First-principles data

With HSE06 on r2SCAN geometries, we obtain for an O atom (neighbours Ga at 1.88 Å (which has 4 O), Ga at 1.89 Å (4 O), Ga at 2.09 Å (4 O); 2.35 Å from the defect) at an O vacancy with one H 2.5 Å away (charge 0; as H on metal; the missing O was bonded to 3 Ga; the metals nearest to the vacant site are Ga at 1.8 Å, Ga at 1.8 Å, Ga at 2.5 Å, Ga at 3.1 Å and Ga at 3.4 Å) in amorphous Ga2O3 (remark: not checked against measurements; a learned potential made the glass; this form is never the stable one in HSE06) an isotropic ¹⁷O hyperfine coupling of -83.0 MHz, a principal ¹⁷O hyperfine value (smallest in size) of -73.0 MHz, a principal ¹⁷O hyperfine value (middle in size) of -74.0 MHz and a principal ¹⁷O hyperfine value (largest in size) of -102 MHz.
Calculations on an O atom (neighbours Ga at 1.85 Å (which has 5 O), Ga at 1.87 Å (5 O), Ga at 1.88 Å (3 O); 5.05 Å from the defect) at an O vacancy holding one H (charge 0; as H on metal; the missing O was bonded to 3 Ga; nearest metals Ga at 2.1 Å, Ga at 2.3 Å, Ga at 2.5 Å, Ga at 3.2 Å and In at 3.4 Å) in non-crystalline In-Ga oxide of metal composition In:Ga = 1:5 with DFT (r2SCAN) (remark: not checked against measurements; a learned potential made the glass; this form is never the stable one in HSE06) yield an isotropic ¹⁷O hyperfine coupling of -29.0 MHz, a principal ¹⁷O hyperfine value (smallest in size) of -18.2 MHz, a principal ¹⁷O hyperfine value (middle in size) of -18.5 MHz and a principal ¹⁷O hyperfine value (largest in size) of -50.3 MHz.